Calculated properties

C₁₁H₁₀Cl₄N₂Pd [P1̄]; r2SCAN+rVV10; electron occupation of the 2p subshell per carbon atom: 2.8; band center ε_2p − E_VBM of occupied C states: -5.32 eV; electron occupation of the 3p subshell per chlorine atom: 5.3; band center ε_3p − E_VBM of occupied Cl states: -2.19 eV
Sr₁₃Al₁₄ [C2/m]; r2SCAN meta-GGA; E_form: -0.2 eV/atom
YCoSn₃ [I4mm]; r2SCAN meta-GGA; real part of the dielectric function at 633 nm: 0.26; dielectric loss factor ε″ at 633 nm wavelength: 25
CsCr₃Te₅ [C2/m]; HSE06 hybrid DFT; calculated spin-resolved band gap (one channel): 1.51 eV
SnS [R3m]; r2SCAN+rVV10; E_form: -0.4 eV/atom [measured: SnS (Pnma): formation enthalpy -100 kJ/mol (298 K)]
DyCdGa [P-62m]; r2SCAN meta-GGA; 400–700 nm absorption cross section per volume of a sphere in water in the small-particle limit: 11 μm²/μm³; 700–1350 nm absorption cross section per volume of a sphere in water in the small-particle limit: 3.8 μm²/μm³
Y₃IrAl₃Si₂ [P6̄2m]; r2SCAN meta-GGA; average Y Bader charge: 1.60 e; average Ir Bader charge: -4.28 e; average Al Bader charge: 1.41 e; average Si Bader charge: -2.37 e
Bi₂CdF₁₂ [P1̄]; r2SCAN+rVV10 shifted to the HSE06 gap; lowest photon energy with direct absorption coefficient α_dir ≥ 1 μm⁻¹: 4.59 eV; calculated optical absorption onset relative to E_g: 0.10 eV; lowest photon energy with direct absorption coefficient α_dir ≥ 10 μm⁻¹: 5.03 eV; linear absorption coefficient (direct transitions, 589 nm): 0.00 per μm; ideal solar cell efficiency η (thickness L = 0.5 μm, direct absorption): 0.0 %
Eu₂VSbO₇ [Ima2]; r2SCAN meta-GGA; saturation magnetic polarisation J_s: 1.17 T; degree of spin polarisation at the Fermi energy: 100 %
Cs₂NaZrBr₆ [Fm3̄m]; r2SCAN+rVV10; V/N: 34 Å³/atom
CaAuZnSi₂ [I4̄m2]; r2SCAN meta-GGA; DOS at E_F: 0.20 per eV per atom
Na₄Al₃Ge₃O₁₂Br sodalite; HSE06 hybrid DFT; calculated energy gap: 5.5 eV